I-42d AgInTe2(110) on F-43m ZnS(110)
functional: r2SCAN+rVV10
work of separation: 0.28 J/m²
shortest distance across: 2.62 Å
interface dipole: -0.25 eV

a-Al2O3–Ru3Ag interface
functional: DFT-r2SCAN
remark: a learned potential made the glass
work function of the parted electrode: 4.191 eV
unrelaxed work of separation: 0.963 J/m²

sodium bromide (110) (Fm-3m) grown on beryllium sulfide (110) (F-43m)
functional: r2SCAN+rVV10
work of separation: 0.30 J/m²
shortest distance across: 2.48 Å
interface dipole: -1.95 eV

Hf3Si2 in contact with silicon(111), with segregated Y
functional: DFT-r2SCAN
interface energy: 0.50 J/m²

a-Al2O3–crystalline NbPt interface, interfacial oxygen 7 nm⁻²
functional: DFT-r2SCAN
remark: a learned potential made the glass
work function of the parted electrode: 5.237 eV
unrelaxed work of separation: 2.880 J/m²

dinickel boride in contact with gallium nitride (10-10)
functional: r2SCAN with HSE06 band edges
remark: this method failed its lab check
electron barrier: 0.92 eV
hole barrier: 2.24 eV

In4Sn3O12(01-1) (P-1)/SrMg2N2(0001) (P-3m1)
functional: r2SCAN+rVV10 with HSE06 band edges
valence offset (film less substrate): -2.29 eV
conduction offset (film less substrate): -2.46 eV

a-Sn0.7Al0.3O1.85/silicon
functional: dielectric-dependent PBE0
remark: a learned potential made the glass; this method failed its lab check
calculated insulator gap: 3.742 eV

In0.9375Al0.0625P/Al0.9375Ga0.0625As0.625P0.375 heterojunction, pseudomorphic on GaAs(001)
functional: HSE06 + spin-orbit coupling
electron barrier from the first layer into the second: 0.088 eV
hole barrier from the first layer into the second: 0.263 eV
calculated first layer's gap: 1.576 eV
calculated second layer's gap: 1.927 eV

a-HfSiO4–crystalline IrW interface, interfacial oxygen 2 nm⁻²
functional: DFT-r2SCAN
remark: a learned potential made the glass
work function of the parted electrode: 5.141 eV
unrelaxed work of separation: 1.492 J/m²

TaRu(101) (P4/mmm) grown on niobium pentoxide (100) (C2/c)
functional: r2SCAN+rVV10
remark: this method failed a lab check: work of separation
work of separation: 2.33 J/m²

a-P0.6Mg0.4O1.9/4H-SiC
functional: dielectric-dependent PBE0
remark: a learned potential made the glass
calculated insulator gap: 9.176 eV

dititanium oxide (0001) (P-3m1) grown on cadmium selenide (111)A (F-43m)
functional: r2SCAN+rVV10
remark: this method failed a lab check: work of separation
work of separation: 2.44 J/m²

nickel oxide (100) (Fm-3m)/SrBi2O4(100) (C2/m)
functional: r2SCAN+rVV10 with HSE06 band edges
valence offset (film less substrate): 0.21 eV
conduction offset (film less substrate): 1.30 eV

tin(100)/hafnium monosilicide (111) interface
functional: r2SCAN+rVV10
work of separation: 1.62 J/m²
work of adhesion (at most twice the metal's surface energy): 1.19 J/m²
contact angle: 0 degrees
spacing: 1.67 Å

ZrPtGe(001) (Pnma) grown on neodymium oxytelluride (101) (I4/mmm)
functional: r2SCAN+rVV10
shortest distance across: 2.08 Å
interface dipole: 1.86 eV

Hf3Ge(100) (P4_2/n) on top of rhodium(III) oxide (100) (Pbcn)
functional: r2SCAN+rVV10 with HSE06 band edges
remark: this method failed a lab check: a barrier's change between two metals on one substrate
electron barrier: 1.10 eV
hole barrier: 1.46 eV

TaPd3 in contact with zinc telluride (110)
functional: r2SCAN with HSE06 band edges
remark: this method failed its lab check
electron barrier: 1.14 eV
hole barrier: 0.82 eV

substitutional Sn on the Si site at the Ti5Si3(0001)/Si(111) interface, 0.65×10¹⁴ atoms/cm²
functional: DFT-r2SCAN
remark: another sort of site lies lower; an idealized interface; this method failed its lab check
shift of the electron barrier (doped less clean): -0.03 eV

Pnma CoB(210) on Fm-3m Mg2Sn(110)
functional: r2SCAN+rVV10
shortest distance across: 2.31 Å
interface dipole: 1.52 eV

copper niobium sulfide (110) (P-43m)/gadolinium orthogallate (001) (Pnma)
functional: r2SCAN+rVV10 with HSE06 band edges
remark: 4f levels left out
valence offset (film less substrate): 1.94 eV
conduction offset (film less substrate): -1.30 eV

In0.5Al0.5As/In0.8125Ga0.1875P on InP(001)
functional: HSE06 + spin-orbit coupling
electron barrier from the first layer into the second: -0.161 eV
hole barrier from the first layer into the second: 0.100 eV
calculated first layer's gap: 1.429 eV
calculated second layer's gap: 1.368 eV

SnS2 on GaS
functional: r2SCAN+rVV10
binding energy: 12.44 meV/Å²
spacing: 3.492 Å
interface dipole: 0.015 eV

iridium(100) (Fm-3m) grown on lanthanum nitride (100) (Fm-3m)
functional: r2SCAN+rVV10
remark: this method failed a lab check: work of separation
work of separation: 2.59 J/m²